GGA-PBEsol predicts that Ba₂AlNbO₆ [Fm3̄m, cubic] (+2.4% uniaxial deformation along [111]) has a lowest ω_opt(Γ) (< 0 if imaginary) of 123.0 cm^-1, a ⟨ε∞⟩ of 4.947, a static refractive index n(0) averaged over directions of 2.224 and a double refraction (ne − no) of 0.011. SevenNet-l3i5 (machine-learned potential) gives TaPtRhZn [I4̄m2, tetragonal] a lowest ω_opt(Γ) (< 0 if imaginary) of 82.25 cm^-1. r²SCAN predicts that Ni₂InAuSn₂ [P4̄m2, tetragonal] has a lowest ω_opt(Γ) (< 0 if imaginary) of 72.72 cm^-1. GGA-PBEsol gives ScGaAlN₃ [I4mm, tetragonal] ((110) biaxial strain, ε = +4.5%) a lowest ω_opt(Γ) (< 0 if imaginary) of -188.4 cm^-1. GGA-PBEsol gives HgMg3S2Te2 [P3m1] a lowest ω_opt(Γ) (< 0 if imaginary) of 21.99 cm^-1. PET-OMAD-S (machine-learned potential) predicts that Cs₂HgSiSe₄ [I4̄, tetragonal] (fixed Cs₂HgGeSe₄ cell) has a lowest ω_opt(Γ) (< 0 if imaginary) of 24.41 cm^-1. GGA-PBEsol predicts that CaMgAgAuCd [C222₁, orthorhombic] has a lowest ω_opt(Γ) (< 0 if imaginary) of 25.77 cm^-1. rVV10 gives HfVTi₂S₈ [P3m1, trigonal] (fixed HfZrTi₂S₈ cell) a lowest ω_opt(Γ) (< 0 if imaginary) of -171.0 cm^-1. r²SCAN predicts that Zr₂AlC MAX phase [P6₃/mmc, hexagonal] has a lowest ω_opt(Γ) (< 0 if imaginary) of 69.21 cm^-1. PET-OMat-S (machine-learned potential) gives RhPt₂Zn [Cmmm, orthorhombic] a lowest ω_opt(Γ) (< 0 if imaginary) of 57.93 cm^-1. MACE-MPA-0+D3(BJ) (machine-learned potential) gives K₂SiGeH₆ [Pm, monoclinic] a lowest ω_opt(Γ) (< 0 if imaginary) of 71.53 cm^-1. r²SCAN gives SrIr₅ [P6/mmm, hexagonal] a lowest ω_opt(Γ) (< 0 if imaginary) of -40.81 cm^-1. GGA-PBEsol gives Ti4VC4 [I4/m] a lowest ω_opt(Γ) (< 0 if imaginary) of 224.4 cm^-1. r²SCAN gives CsZnTlF₄ [I4mm, tetragonal] (+1% uniaxial deformation along [001]) a lowest ω_opt(Γ) (< 0 if imaginary) of 35.79 cm^-1, a ⟨ε∞⟩ of 2.764, a static refractive index n(0) averaged over directions of 1.663 and a double refraction (ne − no) of -0.042. PET-MAD-S 1.6 (machine-learned potential) predicts that NbAs [I4₁md, tetragonal] ((100) biaxial strain, ε = -2.4%) has a lowest ω_opt(Γ) (< 0 if imaginary) of 150.8 cm^-1. GGA-PBEsol gives MgGaTlSe₂Te₂ [C2, monoclinic] (shear strain of +1.5% between the [001] and [010] directions) a lowest ω_opt(Γ) (< 0 if imaginary) of 47.26 cm^-1.